DFT results

NaCl-type sodium iodide, +2.4% (001) biaxial strain by GGA-PBEsol → lowest Γ-point phonon frequency excluding acoustic modes (imaginary reported as negative) 94.34 cm^-1, average ε_∞ 3.416, n_∞ (orientational average) 1.848, birefringence Δn (n_e − n_o) -0.003 [measured: unstrained NaI (Fm-3m): refractive index 1.85 (298 K, Tl-activated); unstrained NaI (rock-salt, Fm-3m): electronic permittivity 2.91 (square of optical refractive index)]
ordered Mg0.5Zn0.5Se (P3m1), +0.75% uniaxial strain parallel to [0001] by GGA-PBE → V/N 25.3 Å^3/atom
TiO2 (titanium dioxide) (P42/nmc), pressure: 8 GPa by PBEsol+U → calculated bandgap energy 2.64 eV [measured: TiO2 (anatase, I41/amd) at ambient pressure: band gap 3.3 eV]
Ni2GeNb (Pmmn) by MACE-MPA-0 (machine-learned potential) → ΔH_f -0.35 eV atom⁻¹
thortveitite-type Cd2As2O7 (C2/m) by PW91 → calculated bandgap energy 1.68 eV
AlNiMnTa (F-43m), cell parameters taken from TaMnIrAl by LDA → average nearest-neighbor distance 2.602 Å, ⟨d⟩ from the Ni site to its 8 NNs 2.602 Å
Rh3NdC (Pm-3m), (001) in-plane biaxial strain of +1.5%, no out-of-plane cell relaxation by r²SCAN (remark: doubtful) → DOS within ~0.2 eV of E_F 0.159 states/eV per atom
ordered Ga0.5Al0.5As (C222) by GFN1-xTB (tight binding) → V/N 22.8 Å^3/atom